{"formula": "α-quartz SiO2(0001) slab at a geminal hydroxyl coverage of 9.7 OH/nm²", "case": "etch step (*O)SiF3 + CHF3(g) → *OCHF2 + SiF4(g) (CHF3 breaking the last Si-O back bond; once the site has reacted with 1 HF), periodic slab with a lateral area of 1.44 nm²", "xc": "rev-vdW-DF2//r2SCAN+rVV10", "remark": "not checked against measurements", "overall reaction energy (isolated reactants to isolated products) [eV]": -0.01}
{"formula": "diamond cubic Si", "case": "Te–C defect pair (Te_Si–C_Si), 0 charge state, C_3v configuration", "xc": "PBEsol at r2SCAN's lattice", "mean C–Si distance over 3 neighbors of the defect C atom in a 64-site cell with one k-point [angstrom]": 1.887}
{"formula": "gas-phase association complex of HN(CH3)2 and cyclo-(OSiH2OSiH2) preceding formation of CH3N(CH3)SiH2OSiH2OH", "case": "singlet; second reactant: a molecular model of a siloxane ring of two Si; surface modeled: silica", "xc": "r2SCAN-D4//ωB97X-D3(BJ)", "remark": "not checked against measurements", "enthalpy relative to the separated reactants at 298 K [kJ mol⁻¹]": -68.1}
{"formula": "gas-phase ion-pair formation e⁻ + SbH2(NEtMe) → SbH(NEtMe)⁺ + H⁻ + e⁻", "xc": "B2GP-PLYP-D3(BJ)//ωB97X-D3(BJ)", "remark": "not checked against measurements", "reaction threshold energy from thermochemistry at 0 K [eV]": 8.56}
{"formula": "MoN", "sg": "Pnma", "case": "vacancy-mediated migration of Cu, replacing molybdenum, paired with a molybdenum vacancy, with b < c < a", "xc": "optB86b-vdW on r2SCAN geometries", "remark": "the same calculation in r2SCAN missed its lab check; the perfect host can distort, which makes this less sure; a structure wasn't relaxed in its final electronic state", "Q at fixed vacancy concentration [eV]": 2.48}
{"formula": "adsorbed N2O on β-Si3N4(0001) with surface densities of 6.0 nm⁻² OH and 6.0 nm⁻² NH", "case": "molecular adsorbate, areal density 0.67 nm⁻²", "xc": "HSE06-D3//r2SCAN+rVV10", "remark": "not checked against measurements; the surface is metastable, as it has a lower form", "E_slab+ads − E_slab − E_ads,free [eV]": -0.26}
{"formula": "cyclo[C(CHC)CHCHCHCHCH] adsorbed on Ru(10-11)", "xc": "RPBE//rev-vdW-DF2", "remark": "the same calculation in rev-vdW-DF2 missed its lab check", "formation energy w.r.t. CH4(g) + H2(g) [eV]": 8.65}
{"formula": "Cl-terminated Si(001)-(2×1)", "case": "reaction P(SiH3)3(g) + Cl* → P(SiH3)2* + SiH3Cl(g) (exchange with a surface group; the two bonds swap partners) at a surface Ge atom next to Ge, 2.36 nm² slab cell", "xc": "transition-state theory on rev-vdW-DF2//r2SCAN+rVV10", "remark": "not checked against measurements", "base-10 logarithm of the per-site rate (s⁻¹, per free site) of barrier crossing from the gas at 1 Torr and 400 °C": -6.8, "base-10 logarithm of the per-site rate (s⁻¹, per free site) of barrier crossing from the gas at 1 Torr and 600 °C": -5.5, "base-10 logarithm of the per-site rate (s⁻¹, per free site) of barrier crossing from the gas at 1 Torr and 800 °C": -4.7, "base-10 logarithm of the per-site rate (s⁻¹, per free site) of barrier crossing from the gas at 1 Torr and 1000 °C": -4.1, "log10 of the rate constant in s⁻¹ from the adsorbed state at 400 °C": 2.5, "log10 of the rate constant in s⁻¹ from the adsorbed state at 600 °C": 4.1}